## orthorhombic HfN8W7 (space group Cmmm)
DFT (PBEsol) results
atomic volume: 10.3 A^3/atom

## monoclinic lutetium orthotantalate (space group P2/c)
DFT (PBE) results
frequency of the lowest Γ-point optical mode (negative values denote imaginary frequencies): 85.98 cm⁻¹

## InGaN2 (space group Cm), +3% uniaxial strain along [100], other dimensions held
PET-OMat-S (machine-learned potential) results
strain-induced change in total energy: 9.085 meV per atom
uniaxial stress (tension positive): 6.852 GPa

## trigonal CGePb2 (space group P3m1)
DFT (PBE) results
enthalpy of formation: 1.02 eV/atom

## Sr2RuNbO6 (space group I4/m), +0.75% biaxial strain in the (001) plane
DFT (PBEsol) results
lattice parameter a: 5.618 angstrom
cell parameter along the c axis: 7.909 angstrom
theoretical density: 6.190 g/cm³
mean nearest-neighbor separation: 2.116 angstrom
d_min(Sr–first shell): 2.666 angstrom
maximum first-shell bond length around strontium: 2.946 angstrom

## rhombohedral Al3As5Ga2 (space group R3m), under biaxial strain of -1.5% in the (10-10) plane
DFT (PBE) results
atomic volume: 23.1 A^3/atom

## B2 LaMg (space group Pm-3m)
r2SCAN meta-GGA results
bulk elastic modulus: 35 GPa

## cubic CoMn2Sb (space group F-43m)
MACE-MPA-0 (machine-learned potential) results
enthalpy of formation: 0.01 eV/atom